## (1 1 0)-oriented beta-Y₂Si₂O₇ surface in #12, 16.3 Å slab
vdW-DF-cx results
ionization potential: 6.20 eV

## Ga₄SeS₃ in #8, isolated sheet, 1 layer thick
r2SCAN+rVV10 results
remark: doubtful
ionization potential: 6.38 eV

## scandium indium nitride Sc₃InN₄ in #139, (1 0 0) surface, 6.8 Å slab
HSE03 results
ionization potential: 4.37 eV

## cadmium chloride CdCl₂ in #166, isolated sheet, 1 layer thick
r2SCAN+D4 results
ionization potential: 8.36 eV

## indium gallium sulfide InGaS₂ in #160, isolated sheet, 2 monolayers
HSE06 results
remark: doubtful
ionization potential: 6.25 eV

## lead selenide PbSe in #63, isolated sheet, 1 layer thick
optB88-vdW results
ionization potential: 4.73 eV

## indium gallium selenide In₃GaSe₄ in #8, isolated sheet, 1 layer thick
HSE06@PBE results
remark: doubtful
ionization potential: 6.45 eV

## lanthanum yttrium oxide La₃YO₆ in #156, (11-20) surface, 5.8 Å slab
r2SCAN+rVV10 results
ionization potential: 3.92 eV

## HfPtGe2 in Pmn21, (100) surface, 3.8 Å film
r²SCAN results
ionization potential: 4.29 eV

## (0 1 0)-oriented Pb₂SSe surface in #12, 8.4 Å slab
LDA results
ionization potential: 4.83 eV

## HfPt2Se6 in C2/m, sheet, 1 layer
HSE06@PBE results
ionization potential: 5.53 eV

## tungsten sulfide WS₃ in #130, isolated sheet, 2 monolayers
LDA results
ionization potential: 6.02 eV

## MgSnN2 in R3m, (11-20) surface, 5.1 Å film
PBE results
ionization potential: 4.60 eV

## (10-10)-oriented B4 MgSe surface, 14.6 Å slab
r²SCAN results
ionization potential: 6.51 eV

## (0 1 0)-oriented M'-type YTaO₄ surface, 10.8 Å slab
PBE results
ionization potential: 7.39 eV

## W₂S₃Se in #12, isolated sheet, 2 monolayers
r2SCAN+D3(BJ)-ATM results
ionization potential: 5.69 eV

## (0 0 1)-oriented GeSiO₄ surface in #5, 6.3 Å slab
r²SCAN results
ionization potential: 8.35 eV

## SnSSe, isolated sheet
PBE+D3(BJ) results
remark: doubtful
ionization potential: 6.32 eV

## HfSeS in #156, isolated sheet, 4 monolayers
LAK results
remark: doubtful
ionization potential: 6.02 eV

## (1 0 0)-oriented In₂Al₂S₅O surface in #5, 4.5 Å slab
PBEsol results
ionization potential: 5.83 eV

## (1 1 0)-oriented GeSe₂ surface in #122, 12.9 Å slab
HSEsol results
ionization potential: 6.86 eV

## InGaSeTe in #156, isolated sheet, 1 layer thick
PBE+D3(BJ) results
remark: doubtful
ionization potential: 5.43 eV

## 2H-SnS₂, isolated sheet, 2 monolayers
PBE+D3(BJ) results
ionization potential: 6.73 eV
lab value: SnS2 (P-3m1): ionisation energy = 6.44 eV (single crystal, 300 K, slight surface contamination, possible band bending, XPS)

## indium gallium phosphide In₂Ga₃P₅ in #8, (0 1 0) surface, 6.0 Å slab
PBE results
ionization potential: 5.32 eV